{"compound": "orthorhombic AlGa₆NSb₆", "space_group": "Imm2", "method": "hybrid DFT (HSE06)", "calculated band-gap energy [eV]": 0.00}
{"compound": "tetragonal ordered Sr₀.₂Ca₀.₈Ag", "space_group": "P4/mmm", "system": "biaxial ε_∥ = +0.5%, (001) plane", "method": "DFT-PBEsol", "V/N [Å^3/atom]": 25.1}
{"compound": "tetragonal VRb₂SeCl₅", "space_group": "I4mm", "system": "in the Rb₂NbSeCl₅ lattice", "method": "vdW-DF3-opt1", "calculated minimum direct band gap [eV]": 0.620}
{"compound": "tetragonal AlCu₂Ti₃", "space_group": "P4/mmm", "method": "DFT-PBEsol", "bulk modulus [GPa]": 134}
{"compound": "tetragonal PtLaGe₂Si", "space_group": "I4mm", "method": "DFT-PBEsol", "V/N [Å^3/atom]": 19.2}
{"compound": "rhombohedral Al₂Cu₄Co", "space_group": "R-3m", "method": "EAM (force field)", "remark": "doubtful: it relaxed to a cell whose proportions differ from the given one's by over 8%", "softest optical mode frequency at q = 0 (negative if unstable) [cm^-1]": 37.48}
{"compound": "tetragonal ZnCu₂Fe", "space_group": "P4/mmm", "method": "DFT-PBEsol", "remark": "doubtful", "V/N [Å^3/atom]": 11.8}
{"compound": "orthorhombic ordered NaBr₀.₅I₀.₅", "space_group": "Imma", "method": "DFT (LDA)", "calculated band-gap energy [eV]": 3.37}
{"compound": "tetragonal Co₈WMoTa₂", "space_group": "P-4m2", "method": "DFT-PBEsol", "V/N [Å^3/atom]": 12.0}
{"compound": "orthorhombic Au₃Li₃Mn₂", "space_group": "Pmmm", "method": "hybrid DFT (HSE06)", "remark": "not the ground state; without LO-TO splitting", "highest-frequency Γ mode without LO–TO splitting [cm^-1]": 394}
{"compound": "GeHf4C4Sn", "space_group": "I-4", "system": "on the lattice of GeTa4C4Sn", "method": "DFT (r2SCAN)", "⟨d_NN⟩ [Å]": 2.142, "average distance from the Hf site to its 3 nearest neighbors [Å]": 2.109}
{"compound": "rhombohedral Co", "space_group": "R-3m", "observed": "Co (P63/mmc): shear modulus = 78.5 GPa (298 K); Co (hcp, P63/mmc): Young's modulus = 200 GPa", "method": "PET-OMat-S (machine-learned potential)", "G_VRH [GPa]": 94.28, "Young's modulus (Voigt–Reuss–Hill average) [GPa]": 236.5, "single-crystal elastic constant C11 [GPa]": 296.7, "single-crystal elastic constant C12 [GPa]": 108.8, "single-crystal elastic constant C13 [GPa]": 73.47, "single-crystal elastic constant C33 [GPa]": 340.1}
{"compound": "Ag2ZnSiS4", "space_group": "Pc", "system": "+0.5% uniaxial strain along [001]", "method": "DFT (r2SCAN)", "V/N [Å^3/atom]": 20.8}
{"compound": "MnCo2Ni9", "space_group": "I4/mmm", "system": "I4/mmm order with 56% unlike pairs", "method": "MACE-MPA-0 (machine-learned potential)", "enthalpy of formation [eV/atom]": -0.03}
{"compound": "cubic VHf", "space_group": "Pm-3m", "system": "spin-parallel state", "method": "OFR2", "magnetic moment [μB per atom]": 1.38}
{"compound": "trigonal Zn₂PtSc₃", "space_group": "P-3m1", "method": "DFT (r2SCAN)", "V/N [Å^3/atom]": 18.1}